Calculated properties

Crystal & Space group & Method & Remark & Bulk modulus [GPa] \\
\hline
SnGe$_{4}$Te$_{5}$ & R3m, #160 & LDA & - & 44 \\
Co$_{2}$Ag & I4/mmm, #139 & PBEsol & - & 167 \\
Al$_{5}$P$_{4}$As & R3m, #160 & PBE & - & 79 \\
Sn$_{2}$SeO$_{3}$ & R$\bar{3}$m, #166 & MACE-MPA-0 (machine-learned potential) & - & 77 \\
Co3Cu2 & C2/m & MEAM (force field) & - & 161 \\
Al$_{2}$Ga$_{4}$PN$_{5}$ & P1, #1 & SevenNet-l3i5 (machine-learned potential) & - & 141 \\
In$_{2}$GaAlAsP$_{3}$ & Pmm2, #25 & PBE & - & 65 \\
TaWMo$_{2}$P$_{4}$ & Pmm2, #25 & PET-OMAD-S (machine-learned potential) & - & 219 \\
KMg$_{3}$ZnAsO$_{3}$ & Amm2, #38 & SevenNet-0 (machine-learned potential) & - & 52 \\
MnFeNi$_{2}$ & Pmmm, #47 & MACE-MPA-0 (machine-learned potential) & not the ground state & 153 \\
Mn$_{2}$CdSi & P4/mmm, #123 & PBEsol & - & 147 \\
Al$_{4}$Ta$_{3}$NbO$_{16}$ & Immm, #71 & MACE-MPA-0 (machine-learned potential) & - & 200 \\
W4NbMoC6 & Cm & SevenNet-l3i5 (machine-learned potential) & - & 342 \\
ScIn2AlGa2N6 & Cm & PBE & - & 149 \\
SrAgAu$_{4}$ & Cmmm, #65 & PET-OMAD-S (machine-learned potential) & - & 100 \\
HfSiC$_{2}$ & P3m1, #156 & PBEsol & - & 173 \\
Ta$_{2}$NbC$_{3}$ & C2/m, #12 & PET-OMat-S (machine-learned potential) & - & 303 \\
Hf$_{2}$Zr$_{2}$Si$_{4}$Se$_{3}$S & I4mm, #107 & PBE & - & 78 \\
AgSbBr$_{4}$ & P2/m, #10 & PBE+D3(BJ) & - & 16 \\
Ca$_{6}$AsNSb$_{2}$ & Fm$\bar{3}$m, #225 & MACE-MPA-0 (machine-learned potential) & - & 50 \\
AlGaNP & Pmn2$_{1}$, #31 & MACE-MPA-0 (machine-learned potential) & - & 87 \\
Y$_{3}$ScGaInN$_{6}$ & Cm, #8 & MACE-MPA-0 (machine-learned potential) & - & 121 \\
Sc$_{2}$AlInN$_{4}$ & Pmmm, #47 & r2SCAN & - & 213 \\
Pd3Ni & C2/c & MACE-MPA-0 (machine-learned potential) & - & 160 \\
HfZrSn2S4Se4 & C2/m & PBE+D3(BJ) & - & 36 \\
Cd9ZnHg2S12 & Cm & Stillinger-Weber (force field) & - & 63 \\
ZrSn$_{3}$Se$_{8}$ & P$\bar{3}$m1, #164 & PET-MAD-S 1.6+D3(BJ) (machine-learned potential) & - & 36 \\
TaNbAsP & Imm2 & SevenNet-0 (machine-learned potential) & - & 169 \\
VMoH & Cm, #8 & SevenNet-0 (machine-learned potential) & - & 242 \\
Na3LiInVO6 & P1 & PET-OMAD-S+D3(BJ) (machine-learned potential) & - & 46 \\
Pt10AuAlAsP & #25 & PET-MAD-S 1.6 (machine-learned potential) & - & 195 \\
In$_{4}$AlP$_{5}$ & R3m, #160 & PBE+D4 & - & 69 \\